polar orthorhombic ZrO$_2$ (space group 29) with a cation-site Si fraction of 6.25%, zero external stress, one special quasi-random Zr$_{30}$Si$_2$O$_{64}$ cell, domain-wall-free switching with interchange of the spacer and polar layers
functional: r2SCAN+rVV10
remark: not checked against measurements; the path passes a structure below both polar states
barrier height for polarization switching: 13.1 meV per formula unit

wurtzite AlN with Be on 4.17% of the cation sites and Hf on 4.17% of the cation sites, stress-free, one quasi-random Al44Be2Hf2N48 cell, uniform polarization reversal through the layered hexagonal structure
functional: DFT-PBEsol
remark: not checked against measurements
barrier height for polarization switching: 169.7 meV per formula unit
relative energy of the reversed state (initial state = 0, dopants not redistributed): -0.4 meV per formula unit
P$_s$ along c (ΔP/2): 131.3 μC cm⁻²

polar orthorhombic (Pca21) Hf0.5Zr0.5O2 with Y on 6.25% of the cation sites and compensating vacancies on 1.56% of the O sites, (001) film at -1% biaxial strain, one quasi-random Hf15Zr15Y2O63 cell, uniform polarization reversal with oxygen crossing the cation planes, through Pbcm
functional: DFT-r2SCAN
remark: not checked against measurements
barrier height for polarization switching: 156.3 meV per formula unit
relative energy of the reversed state (initial state = 0, dopants not redistributed): 3.2 meV per formula unit
P$_s$ along c (ΔP/2): 67.1 μC cm⁻²

polar orthorhombic (Pca21) ZrO2 with Mg on 3.12% of the cation sites and compensating vacancies on 1.56% of the O sites, (001) film at -2% biaxial strain, one quasi-random Zr31MgO63 cell, uniform polarization reversal through the tetragonal structure
functional: DFT (LDA)
remark: not checked against measurements
barrier height for polarization switching: 25.5 meV per formula unit
relative energy of the reversed state (initial state = 0, dopants not redistributed): 9.1 meV per formula unit
P$_s$ along c (ΔP/2): 56.4 μC cm⁻²

polar orthorhombic (Pca21) Hf0.5Zr0.5O2 with La on 6.25% of the cation sites and compensating vacancies on 1.56% of the O sites, stress-free, one quasi-random Hf15Zr15La2O63 cell, lowest unconstrained path found for polarization reversal in 32 formula units
functional: HSE06 on r2SCAN+rVV10 geometries
remark: not checked against measurements
barrier height for polarization switching: 52.8 meV per formula unit

polar orthorhombic (Pca2_1) ZrO$_2$, Y on 6.25% of cation sites, Ce on 3.12% of cation sites, compensating O vacancies on 1.56% of O sites, zero external stress, one special quasi-random Zr$_{29}$Y$_2$CeO$_{63}$ cell, domain-wall-free switching with interchange of the spacer and polar layers
functional: DFT (LDA)
remark: not checked against measurements
barrier height for polarization switching: 29.2 meV per formula unit
relative energy of the reversed state (initial state = 0, dopants not redistributed): 21.8 meV per formula unit
P$_s$ along c (ΔP/2): 46.9 μC cm⁻²

Pca2₁ ZrO$_2$ with 3.12% Be on cation sites, compensated by vacancies on 1.56% of O sites, fully relaxed, one Zr$_{31}$BeO$_{63}$ SQS, uniform switching through the tetragonal P4_2/nmc structure
functional: DFT-PBEsol
remark: not checked against measurements
barrier height for polarization switching: 20.9 meV per formula unit
relative energy of the reversed state (initial state = 0, dopants not redistributed): 3.4 meV per formula unit
P$_s$ along c (ΔP/2): 49.7 μC cm⁻²

polar orthorhombic (Pca21) HfO2 with Mn on 6.25% of the cation sites and compensating vacancies on 3.12% of the O sites, stress-free, one quasi-random Hf30Mn2O62 cell, uniform polarization reversal through the tetragonal structure
functional: HSE06 on r2SCAN+rVV10 geometries
remark: not checked against measurements
barrier height for polarization switching: 54.0 meV per formula unit

Pca2₁ Hf$_{0.5}$Zr$_{0.5}$O$_2$ with 6.25% La on cation sites, compensated by vacancies on 1.56% of O sites, (001)-oriented film at +2% biaxial strain, single Hf$_{15}$Zr$_{15}$La$_2$O$_{63}$ special quasirandom structure, lowest unconstrained polarization-switching path found for 32 formula units
functional: r2SCAN+rVV10
remark: not checked against measurements
barrier height for polarization switching: 38.8 meV per formula unit

polar orthorhombic HfO$_2$ (space group 29) with a cation-site Ce fraction of 6.25%, (111)-oriented film at 0% biaxial strain, single Hf$_{30}$Ce$_2$O$_{64}$ special quasirandom structure, lowest unconstrained polarization-switching path found for 32 formula units
functional: DFT-PBEsol
remark: not checked against measurements
barrier height for polarization switching: 55.4 meV per formula unit

Pca2₁ Hf$_{0.5}$Zr$_{0.5}$O$_2$ with 6.25% Gd on cation sites, compensated by vacancies on 1.56% of O sites, (001) film, -3% biaxial strain, Hf$_{15}$Zr$_{15}$Gd$_2$O$_{63}$ SQS cell, homogeneous polarization switching via the tetragonal phase
functional: DFT-PBEsol
remark: not checked against measurements
barrier height for polarization switching: 45.8 meV per formula unit
relative energy of the reversed state (initial state = 0, dopants not redistributed): 23.7 meV per formula unit
P$_s$ along c (ΔP/2): 56.9 μC cm⁻²

wurtzite GaN with Ca on 33.3% of the cation sites and Ta on 16.7% of the cation sites, stress-free, one quasi-random Ga24Ca16Ta8N48 cell, lowest unconstrained path found for polarization reversal in 48 formula units
functional: DFT-PBEsol
remark: not checked against measurements
barrier height for polarization switching: 26.6 meV per formula unit

Pca2₁ Hf$_{0.5}$Zr$_{0.5}$O$_2$ with 6.25% Sc on cation sites, compensated by vacancies on 1.56% of O sites, (001) epitaxial film, biaxial strain of +3%, alloy modelled by one Hf$_{15}$Zr$_{15}$Sc$_2$O$_{63}$ SQS, spatially uniform switching by oxygen transit through the metal planes, via Pbcm
functional: DFT (LDA)
remark: not checked against measurements
barrier height for polarization switching: 141.0 meV per formula unit
relative energy of the reversed state (initial state = 0, dopants not redistributed): 2.6 meV per formula unit
P$_s$ along c (ΔP/2): 68.7 μC cm⁻²

polar orthorhombic (Pca21) ZrO2 with Y on 12.5% of the cation sites and F on 6.25% of the anion sites, stress-free, one quasi-random Zr28Y4O60F4 cell, uniform polarization reversal through the tetragonal structure
functional: DFT-PBEsol
remark: not checked against measurements; the tetragonal structure is distorted
barrier height for polarization switching: 43.7 meV per formula unit
relative energy of the reversed state (initial state = 0, dopants not redistributed): 17.2 meV per formula unit
P$_s$ along c (ΔP/2): 47.7 μC cm⁻²

polar orthorhombic (Pca2_1) HfO$_2$, Al on 6.25% of cation sites, Ti on 3.12% of cation sites, compensating O vacancies on 1.56% of O sites, fully relaxed, one Hf$_{29}$Al$_2$TiO$_{63}$ SQS, uniform switching through the tetragonal P4_2/nmc structure
functional: DFT-PBEsol
remark: not checked against measurements; the tetragonal structure is distorted
barrier height for polarization switching: 69.0 meV per formula unit
relative energy of the reversed state (initial state = 0, dopants not redistributed): 39.5 meV per formula unit
P$_s$ along c (ΔP/2): 46.3 μC cm⁻²

wurtzite AlN containing 16.7 at.% ytterbium relative to total cations, 0 GPa, one Al$_{40}$Yb$_8$N$_{48}$ quasirandom supercell, spatially uniform +P to −P switching through P6_3/mmc
functional: DFT-PBEsol
remark: not checked against measurements
barrier height for polarization switching: 172.7 meV per formula unit
relative energy of the reversed state (initial state = 0, dopants not redistributed): 3.0 meV per formula unit
P$_s$ along c (ΔP/2): 120.1 μC cm⁻²